With r2SCAN, we obtain for the O atom (of those within 4 Å) whose 1s level changes most at an O vacancy holding one H (charge +1) in amorphous InGaZnO4 (cooled at 3 K/ps) (remark: such values missed their lab check; a learned potential made the glass; some sites include a lasting rearrangement of the glass) an unsigned ¹⁷O QCC (C_Q), avg. of 24 sites of 3.72 MHz, a ¹⁷O NMR quadrupolar coupling magnitude abs(C_Q), lowest of 24 sites of 1.83 MHz, a maximum magnitude of the ¹⁷O quadrupolar coupling constant C_Q over 24 sites of 6.28 MHz, a 1σ scatter of absolute ¹⁷O C_Q values over 24 sites of 1.19 MHz and an absolute value of C_Q(¹⁷O), averaged over the 4 sites with 1 In + 2 Ga coordination of 4.80 MHz.